Calculated properties

Calculations on a parallel bilayer of CdI2-type ZnBr2 in AbC AbC stacking (sites lettered from the bottom, anions in capitals) with r2SCAN+rVV10 (remark: rough, as the fitted sliding curve is poor) yield a rigid-layer shear (C) mode frequency of 13.4 cm^-1.
Calculations on a parallel bilayer of Sb2Te3 in AbCaB CaBcA stacking (stacking sequence read from the bottom up, capital letters denote anions) with rev-vdW-DF2 (remark: not checked against measurements) yield a rigid-layer shear (C) mode frequency of 17.1 cm^-1 and a LB mode frequency (rigid-layer approximation) of 21.3 cm^-1.
Calculations on parallel-stacked bilayer PbBr2 of CdI2 type with AbC–BcA layer sequence (stacking sequence read from the bottom up, capital letters denote anions) with rev-vdW-DF2 (remark: not checked against measurements) yield a rigid-layer shear (C) mode frequency of 12.4 cm^-1 and a LB mode frequency (rigid-layer approximation) of 21.8 cm^-1.